Computed values

Task: estimate the PW6B95-D3(BJ)//ωB97X-D3(BJ) result for the gas-phase protolysis Rh(C2H4)2Cp + HBr → Rh(C2H4)2Br + CpH (remark: the same calculation in ωB97M-V missed its lab check on activation energies).
Answer: enthalpy of the singlet transition state relative to the separated reactants at 298 K 72.8 kJ mol⁻¹